Computed values

| Compound | Symmetry | Case | Functional | Remark | Result |
|---|---|---|---|---|---|
| Ruddlesden-Popper Ba4Hf3O10 | - | (001) film at +2% biaxial strain, space group I4/mmm, the ideal Ruddlesden-Popper cell's axes a ≤ b, single domain at 0 K and fixed strain | r²SCAN+rVV10 with PBEsol's Born charges and ε∞ | not checked against measurements; functionals give different space groups | avg. static dielectric constant κ 42.1; out-of-plane static dielectric constant 20.8; εs along a 52.7; static permittivity εb 52.7; static dielectric constant along c 20.8 |
| amorphous In2O3 | - | In atom (with a share of the trapped electrons; neighbours O at 2.09, 2.09, 2.14 and 2.63 Å; nearest metal In at 2.88 Å; 2.19 Å from the defect) at an O vacancy (charge 0; the missing O was bonded to 4 In; nearest metals In at 1.7 Å, In at 2.2 Å, In at 2.3 Å, In at 2.6 Å and In at 3.8 Å) | DFT-r2SCAN | not checked against measurements; a learned potential made the glass; it may ionize in a larger cell; includes a lasting rearrangement of the glass; with the core hole its sign may differ | In 1s XPS binding energy shift (initial-state approximation) referenced to the mean of all In sites in the defect-free film 0.57 eV; initial-state In 1s core-level binding energy shift relative to the same atom in the defect-free structure 0.60 eV |
| bare (111)-oriented iridium surface | - | ordered monolayer of the phosphonic acid C11H25O4P (R-PO(OH)2 → RPO3H* + ½ H2, R = 11-hydroxyundecyl), 3.93 molecules per square nanometre, with 1 in the computational cell | BEEF-vdW on rev-vdW-DF2 geometries | not checked against measurements | work function Φ of the uncoated substrate 5.71 eV |
| amorphous oxide with a metal composition of In:Ga:Zn = 1:4:1 | - | O atom (bonded to 3 Ga; 3.87 Å from the defect) at interstitial H (charge -1; as a hydroxyl; nearest metals Ga at 2.3 Å, Ga at 2.5 Å, Ga at 2.5 Å, Ga at 2.6 Å and Ga at 2.7 Å) | DFT-r2SCAN | not checked against measurements; a learned potential made the glass; it may ionize in a larger cell; metals trap two of the electrons, and in HSE06 such forms are almost never as stable as charge +1; without the cell's charged background, about 0.2 eV higher per unit of positive charge; with the core hole its sign may differ | O 1s XPS binding energy shift (initial-state approximation) referenced to the mean of all O sites in the defect-free film 0.52 eV; initial-state O 1s core-level binding energy shift relative to the same atom in the defect-free structure -0.35 eV |
| WCl5 on Si-terminated tetragonal WSi2(112) with 5.6 preadsorbed I atoms per nm² | - | periodic surface cell of 1.24 square nanometres | optB88-vdW//rev-vdW-DF2 | the same calculation in rev-vdW-DF2 missed its lab check on clean surfaces; the surface itself rearranges; the layer rearranges into a higher form than its reference, and a lower one may exist; the layer has a lower arrangement that the search missed; may include a further rebuilding of the surface; it binds differently on the clean surface | shift in adsorption energy vs. the clean surface (positive if weaker) 2.20 eV |
| PtAl2 | Fm-3m | fluorite-type structure, under a constant hydrostatic tension of 2 GPa, in shear on (001) along [110], other stresses relaxed, stress and strain counted from the hydrostatic state | DFT-r2SCAN | past the first instability in r2SCAN | volumetric strain at a shear strain of 35% -2.2 %; volumetric strain at a shear strain of 38.5% -2.2 %; volumetric strain at a shear strain of 42% -1.5 %; volumetric strain at a shear strain of 43.8% -1.0 %; volumetric strain at a shear strain of 45.5% -0.3 % |
| clean MgO(100) surface | - | ordered monolayer of C6H6O (R-OH → RO* + H*, R = phenyl, H* on a surface anion), 3.25 molecules per square nanometre, with 2 in the computational cell | optB88-vdW on rev-vdW-DF2 geometries | not checked against measurements; protons moved, so the layer isn't quite the equation's product | grafting energy per molecule from the vapour onto the ungrafted surface (favourable when negative) -1.35 eV |
| substitutional B at the Σ5 (310)[001] symmetric tilt grain boundary in diamond-structure Si | - | charge state 0, one solute atom per 0.94 nm² | DFT-HSE06 | not checked against measurements; a carrier is delocalized, so it depends on the cell's size | E_seg at the most favorable segregation site, relative to a substitutional site in bulk Si (negative if bound) -0.12 eV |
| amorphous oxide of In and Zn in the atomic ratio 5:1 | - | O atom (bonded to 3 In; to 4 In without the defect; 3.73 Å from the defect) at interstitial H (charge -1; as a hydroxyl; nearest metals In at 2.7 Å, In at 2.7 Å, In at 2.9 Å, In at 3.3 Å and In at 3.3 Å) | LAK on r²SCAN geometries | such values missed their lab check; a learned potential made the glass; metals trap two of the electrons, and in HSE06 such forms are almost never as stable as charge +1; includes a lasting rearrangement of the glass | nuclear quadrupole coupling constant C_Q of ¹⁷O 4.29 MHz |
| surface reaction Si3H8* + Cl* → SiH3SiH2SiH2* + HCl* on an Co/Si-terminated CoSi(100) slab precovered with 8.5 Cl adatoms per nm² | - | periodic surface cell of 1.17 square nanometres | r²SCAN+rVV10//rev-vdW-DF2 | not checked against measurements; the surface itself rearranges; it may split as it lands; the layer rearranges into a higher form than its reference, and a lower one may exist; the slab's lower magnetic state isn't used | reaction energy with each species adsorbed separately 0.25 eV |
| zero-bias MIM junction of FE Hf0.5Zr0.5O2(001) (Pca2_1) with W(110) on both sides | - | 8 cation planes thick, ordered alloy, bcc W strained to fit the film, abrupt single-domain model, polarization counted from cubic fluorite, with Mo in place of the metal of the electrode's first plane at its top interface, polarized toward the top interface, planes counted from the interface that the polarization points away from | r²SCAN+rVV10 | not checked against measurements | cation ⟨q_Bader⟩ in cation layer 7 2.66 e; cation ⟨q_Bader⟩ in cation layer 8 2.28 e |
| wurtzite AlN | P6_3mc | defect pair of Ge incorporated on the Al sublattice and Zr incorporated on the Al sublattice, charge +1, spin 1/2, about Cs symmetry, nucleus: N with 1 Ge at 1.85 Å, 2 Al at 1.91 Å and 1 Zr at 2.24 Å, 2.24 Å from the atom with the most spin | r²SCAN on HSE06 geometries | this charge is never the stable one | ¹⁴N nuclear quadrupole coupling constant 2.01 MHz; integrated spin magnetization in the atom's Voronoi volume 0.051 electrons |
| interstitial H in a non-crystalline In-Ga-Zn mixed oxide (In:Ga:Zn = 2:1:2 by moles of metal) | - | 161-atom supercell, sample 5, EF at the CBM, referenced to ½H2 | HISS | a learned potential made the glass; the activation energy is too high, to judge by measurements | formation plus migration energy for long-range diffusion, from the lowest-energy site, charge state +1 0.48 eV |
| BaZrO3 (perovskite, 8 f.u.) with Y-for-Ba substitution (×2) and Ba vacancy (×1) | - | stress-free orthorhombic cell (Pmm2), most stable ordering examined | r²SCAN+rVV10 | not checked against measurements | largest deviation of O from its ideal lattice site 0.66 Å |
| Y2Si2O7 in non-crystalline form | - | reaction Si-O + NH3 → Si-NH2 + H-O of one molecule with one Si-O bond, attack on Si with 4 O ligands, at one bond of length 1.61 Å selected for a low TS, leaving O attached to 1 Si and 2 Y at 120° and 130° relative to the bond | rev-vdW-DF2 on r²SCAN+rVV10 geometries | barely checked against measurements; a learned potential made the glass; other bonds change too; probably about 0.2 eV too low, to judge by coupled cluster on molecules; the search is unsure in glasses with a metal; includes the molecule's move from another atom, where it may react more easily; the attacked bond doesn't fully break; a higher saddle may lie on the way | activation energy Ea from the lowest-energy pre-reaction state at the bond 1.38 eV |
| α-cristobalite SiO2(101) with 4.9 single silanols per nm² | - | reaction O-Ta(NtBu)(NMe2)2* + NH3 → O-Ta(NtBu)(NH2)(NMe2)* + HNMe2 (co-reactant's ligand exchange; following O-H* + Ta(NtBu)(NMe2)3 → O-Ta(NtBu)(NMe2)2* + HNMe2; the grafted Ta is bonded to one O of the surface), 1.63 nm² cell | HSE06-D3(BJ)//r²SCAN+rVV10 | - | computed HOMO–LUMO gap of the thin slab before reaction (including surface states) 5.11 eV; highest occupied level of the slab relative to the vacuum level before the reaction -5.97 eV; slab LUMO energy relative to vacuum before the reaction step -0.86 eV; computed band gap Eg of the thin slab with surface states at the transition-state geometry 5.05 eV; computed electronic gap of the thin slab model with its surface states following the reaction and release of any volatile product 5.46 eV; slab HOMO energy vs. vacuum after reaction (any gas-phase product removed) -6.37 eV |
| antipolar orthorhombic (Pbca) ZrO2 with K on 6.25% of the cation sites and compensating vacancies on 4.69% of the O sites | - | stress-free, one quasi-random Zr30K2O61 cell | HSE06 on r²SCAN+rVV10 geometries | not checked against measurements; a more distorted form of the stress-free polar phase is lower | E_HOMO − E_HOMO(polar Pca2_1 phase), anion-aligned -0.08 eV; conduction band minimum relative to that of the polar Pca21 phase (aligned at the anions) 0.06 eV |
| hafnon (HfSiO4) | - | defect pair of antisite Si on the Hf sublattice and Ti incorporated on the Hf sublattice, most favourable atomic arrangement for each defect charge | DFT-r2SCAN | not checked against measurements | (0/-) defect level above the top of the valence band 3.21 eV; pressure coefficient of the (0/-1) charge transition level with respect to the valence band edge 33 meV/GPa; rate of change with pressure of EC − ET for the (0/-1) level -8 meV/GPa |
| Ga on Si's site near the interface of Si3N4 on the polar faces of GaN | - | 2.8 Å into the amorphous Si3N4 from interface 2, the N face, (000-1), of GaN against Si3N4, at a site bonded to 4 N | DFT-HSE06 | one site in one model; the glass itself may hold the carrier; this method missed its lab check | Franck–Condon (vertical) charge transition level, 0 → -1, above the GaN valence band edge 1.79 eV; E(q = -1, geometry of q = 0) − E(q = -1, relaxed geometry) 0.92 eV; mass-weighted distortion ΔQ (0/-1) 2.0 amu^½ Å |
| fluorinated m-HfO2(-111) at a coverage of 18.3 F atoms nm⁻² | - | O atom (bonded to O and 3 Hf of the surface) of adsorbed atomic O, at a coverage of 0.76/nm² | PBEsol ΔSCF on r²SCAN+rVV10 geometries | not checked against measurements; the surface is metastable, as it has a lower form; a bond of the surface opens; less sure, as electrons probably drifted into a level that the hole pulls down | O 1s binding energy shift relative to O bonded to 2 H in gas-phase H2O 0.36 eV |
| O dangling bond (backed by one Hf) with added H near the interface of amorphous HfO2 on monolayer MoS2 | - | depth in a-HfO2 = 2.0 Å, relative to interface 1 | HISS | one site in one model; a lower structure may be missing; not checked against measurements | hydrogen binding energy (positive when bound, relative to the free atom) for a charge-conserving reaction at q = 0 5.33 eV; E_bind (free H atom reference, >0 = bound), EF = E_VBM of single-layer MoS2 4.30 eV; H binding energy vs. the free atom, positive when bound, EF at the 1L-MoS2 mid-gap 5.26 eV; binding energy of H relative to the free atom (positive = bound), Fermi energy at the conduction band edge of monolayer MoS2 4.19 eV |
| S_Ni defect 0.1 Å beneath the Ni/Si-terminated (010) surface of NiSi | - | b < a < c setting, S relaxes off-site | BEEF-vdW on rescaled rev-vdW-DF2 geometries | the same calculation in rev-vdW-DF2 missed its lab check on pure metals; metastable, as the impurity lies lower away from the site | substitution energy with S referenced to gas-phase H2S minus H2 and Ni to ferromagnetic bulk Ni -0.34 eV; solute segregation energy (zero at the corresponding site 5.0 Å deep, negative where this site is more stable) -3.68 eV |
| CHC(O)O(ads) → CO2(ads) + CH(ads) on Pt(111) | - | - | harmonic transition-state theory on r²SCAN+rVV10//rev-vdW-DF2 | the same calculation in rev-vdW-DF2 missed its lab check on barriers | log10(kf/s⁻¹) at 200 °C 6.8; log10(kf/s⁻¹) at 300 °C 8.0; log10(kf/s⁻¹) at 400 °C 8.9; 300 °C reverse rate constant per site at unit coverages, log10(k/s⁻¹) -4.3 |
| gaseous InMe(iBu) | - | name: isobutyl(methyl)indium | G0W0@ωB97X-D3(BJ)//ωB97X-D3(BJ) | not checked against measurements | electron binding energy of occupied level 1, numbered downward from the highest with degenerate levels taken together 6.7 eV; electron binding energy of occupied level 2, numbered downward from the highest with degenerate levels taken together 8.6 eV; electron binding energy of occupied level 3, numbered downward from the highest with degenerate levels taken together 9.2 eV; electron binding energy of occupied level 4, numbered downward from the highest with degenerate levels taken together 11.7 eV; electron binding energy of occupied level 5, numbered downward from the highest with degenerate levels taken together 11.8 eV; electron binding energy of occupied level 6, numbered downward from the highest with degenerate levels taken together 12.2 eV |
| β-Si3N4(0001) with 6.0 NH2 and 6.0 NH per nm² | - | reaction N-H* + Fe(iPr-amd)2 → N-Fe(iPr-amd)* + HiPr-amd (first ligand exchange; iPr-amd = N,N'-diisopropylacetamidinato), 1.50 nm² cell | RPBE//r²SCAN+rVV10 | not checked against measurements | adsorption energy of the reactant before it reacts (negative values mean binding) 0.56 eV; reaction energy with both reactants and products at infinite separation 0.99 eV; ΔE_rxn from the separated reactants to the separated products, at the most favourable site found 1.21 eV; reaction energy ΔE, separated reactants → adsorbed products (before desorption) 2.30 eV; desorption energy of the gaseous product -1.31 eV |
| hexagonal La2O3 | - | C incorporated on the O sublattice, spin state with total moment 1 μB for defect charge +3 and 2 μB for defect charge +2, metastable form of the defect at charge +3 | DFT-HSE06 | one charge is never the lowest (negative U) | total mass-weighted distortion ΔQ (+3/+2) 3.25 amu^½ Å; maximum atomic displacement between charge states +3 and +2 0.14 Å |
| clean Y2O3(111), bixbyite (D5_3) structure | - | ligand transfer O* + CCl4 → O-CCl3* + Cl*, which hands Cl to a top Y atom (originally bonded to 5 O), in-plane supercell area: 1.94 nm2 | r²SCAN+rVV10 | not checked against measurements; a lower path may exist; the ligand ends on another atom | ΔE‡ relative to the adsorbed state 0.53 eV; transition-state energy relative to the separated reactants -0.48 eV; energy barrier for the back reaction 3.82 eV; overall barrier (largest rise from any state to a later one) 0.53 eV |
| elementary step MoCl5* → MoCl4* + Cl* on CO-covered Mo(321) with 7.2 preadsorbed CO per nm² | - | periodic surface cell of 1.11 square nanometres | optB88-vdW//rev-vdW-DF2 | the same calculation in rev-vdW-DF2 missed its lab check on clean surfaces' barriers; the layer rearranges into a higher form than its reference, and a lower one may exist; any barrier to entering the layer is left out | ETS relative to the gas-phase reactant -4.27 eV |
| wurtzite ZnO | - | defect pair of F incorporated on the O sublattice and the H interstitial, net spin moment: 1 μB for charge +1, 0 μB for charge 0 | DD-r²SCAN | one charge is never the lowest (negative U); the pair isn't bound at some charges | total mass-weighted distortion ΔQ (+1/0) 5.25 amu^½ Å; maximum atomic displacement between charge states +1 and 0 1.02 Å |
| Si at the Σ11 (332)[1-10] symmetric tilt grain boundary in fcc Al | - | substituting for Al, 0.89 solute atoms per nm² | r²SCAN + Landauer transport | this method missed its lab check on pure metals' clean boundaries; may not be converged | solute-induced increase in specific grain boundary resistance -0.004 fΩ m²; specific resistance 0.363 fΩ m²; average electron reflection coefficient 33.5 %; area-normalized Landauer conductance 0.9240 ×10¹⁵ S/m² |
| alpha-As2Te3 | - | Ni interstitial | r²SCAN+rVV10 | - | Bader charge on Ni for defect charge state q = +2 0.10 e; Bader charge on Ni for defect charge state q = 0 0.04 e |
| 4H-SiC | - | defect pair of B incorporated on the C sublattice and Ga incorporated on the Si sublattice, most favourable atomic arrangement for each defect charge | DFT-HSE06 | not checked against measurements | lowest eigenvalue of the elastic dipole tensor in charge state 0 (positive for lattice expansion) 4.0 eV; intermediate principal elastic dipole component, charge 0 (sign convention: positive = expansive) 17.1 eV; elastic dipole tensor, max. principal value (q = 0, > 0 for expansion) 18.1 eV |